{"formula": "MgY3C", "sg": "Pm-3m", "xc": "r2SCAN meta-GGA", "μ_Y [μB]": 0.07, "μ_Mg [μB]": 0.22, "μ_C [μB]": -0.05}